Simulation summary

[rev-vdW-DF2//r²SCAN+rVV10] α-cristobalite SiO2(101) with 4.9 F per nm², after replacing 0.6 O per nm² by 2 F each, reaction O(surface) + 2 HF(g) → 2 F(surface) + H2O(g), 1.63 nm² cell (remark: not checked against measurements): mean reaction energy between zero coverage and this coverage = -0.71 eV
[HISS] monoclinic indium gallium zinc oxide InGaZnO₄ [#10], O-site N, cation-ordered structure, O site coordinated by 2 Ga + 2 Zn, average distance 1.99 Å, total magnetic moment 1 μB for q = +2 and 2 μB for q = +1, metastable configuration for q = +1 (remark: one charge is never the lowest (negative U)): mass-weighted displacement ΔQ between charge states +2 and +1 = 3.88 amu^½ Å, maximum atomic displacement between charge states +2 and +1 = 0.21 Å
[RPBE on rescaled r²SCAN geometries] hexagonal Ru [#194], Br interstitial, in 1 bar HBr + 1 bar H₂, provided no compound precipitates (remark: not checked against measurements; the small cell strains the interstitial, raising its energy): log10 of the bromine solubility (atoms per host atom) at 100 °C = -138.4, log10 of the bromine solubility (atoms per host atom) at 400 °C = -79.2, log10 of the bromine solubility (atoms per host atom) at 800 °C = -51.7